First-principles data

## monoclinic KSeH (No. 11)
r2SCAN results
total magnetic moment per atom: 0.00 μB/atom

## monoclinic BrClO4 (No. 4)
r²SCAN+D4 results
total magnetic moment per atom: 0.00 μB/atom